DFT results

lead zirconium oxide (PbZrO3) in Pbam, no. 55, Ga_Pb (8-fold site), 1/8 substitution by DFT-r2SCAN -> substitution energy E_sub 0.87 eV
LiCdPSe4 in I-4, no. 82, Zn_Li, 1/5 substitution by DFT-HSE06 (remark: doubtful: it includes the strain energy of another functional's geometry) -> substitution energy E_sub 2.52 eV
YPtAuIn in F-43m, Li substituting for Au, 1 in 8 by DFT-r2SCAN -> substitution energy E_sub -0.08 eV
ZnIn2 intermetallic in Fm-3m, no. 225, Sn_In, 1/16 substitution by DFT-r2SCAN -> substitution energy E_sub 0.24 eV
2H-TaSe2 in P6_3/mmc, no. 194, Ga_Ta, 1/8 substitution by r2SCAN+rVV10 -> substitution energy E_sub 3.04 eV
potassium boride (KB6) in Pm-3m, no. 221, S_B, 1/24 substitution by DFT-r2SCAN -> substitution energy E_sub -1.26 eV
Ru2Cl5Br in Amm2, Se substituting for Cl (site 1 of 3), 1 in 20 by BEEF-vdW (remark: doubtful: it includes the strain energy of another functional's geometry) -> substitution energy E_sub 0.85 eV
ScTiCu4GaAl in P4/mmm, no. 123, Ni_Cu, 1/16 substitution by PET-OMat-S (machine-learned potential) -> substitution energy E_sub -0.59 eV
TiMo3Si2C6 in P3m1, no. 156, B_C (site 5 of 6), 1/24 substitution by GAM (remark: doubtful: it includes the strain energy of another functional's geometry) -> substitution energy E_sub 0.40 eV
PtIn2 in Fm-3m, Sn substituting for Pt, 1 in 8 by DFT-PBEsol -> substitution energy E_sub 1.59 eV
La5Ni5Cu2 intermetallic in C2/m, no. 12, Y_La (11-fold site), 1/15 substitution by DFT (LDA) (remark: doubtful: it includes the strain energy of another functional's geometry) -> substitution energy E_sub -0.26 eV
Ti2WMoTe8 in Pmm2, Ta substituting for Mo, 1 in 4 by PET-OMat-S (machine-learned potential) (remark: doubtful: it includes the strain energy of another functional's geometry) -> substitution energy E_sub -0.32 eV